{"formula": "chalcopyrite AlAgSe2", "sg": "#122", "xc": "r2SCANh", "net magnetic moment μ [Bohr magnetons per atom]": 0.00}
{"formula": "Zn4TeS3", "sg": "#31", "xc": "r2SCAN+rVV10", "net magnetic moment μ [Bohr magnetons per atom]": 0.00}
{"formula": "Zr3Se4", "sg": "#65", "xc": "r²SCAN", "net magnetic moment μ [Bohr magnetons per atom]": 0.00}
{"formula": "Zn2SrGe2", "sg": "#139", "xc": "r²SCAN", "net magnetic moment μ [Bohr magnetons per atom]": 0.00}
{"formula": "defect chalcopyrite In2HgTe4", "sg": "#82", "xc": "r²SCAN", "net magnetic moment μ [Bohr magnetons per atom]": 0.00}
{"formula": "V2Si2O7", "sg": "P-1", "xc": "r2SCAN+rVV10", "net magnetic moment μ [Bohr magnetons per atom]": 0.00}
{"formula": "ScSr2F7", "sg": "#14", "xc": "r²SCAN", "net magnetic moment μ [Bohr magnetons per atom]": 0.00}
{"formula": "TlDy6Si2", "sg": "#71", "xc": "r²SCAN", "remark": "4f moments left out", "net magnetic moment μ [Bohr magnetons per atom]": 0.04}
{"formula": "chalcopyrite CaGeN2", "xc": "r²SCAN", "net magnetic moment μ [Bohr magnetons per atom]": 0.00}
{"formula": "Ce2Si2O7", "sg": "P21/c", "xc": "r²SCAN", "remark": "the magnetic order is undecided", "net magnetic moment μ [Bohr magnetons per atom]": 0.18}
{"formula": "VNb2C2", "sg": "#15", "xc": "r²SCAN", "net magnetic moment μ [Bohr magnetons per atom]": 0.00}
{"formula": "La3Te2S", "sg": "#164", "xc": "PBEsol", "net magnetic moment μ [Bohr magnetons per atom]": 0.00}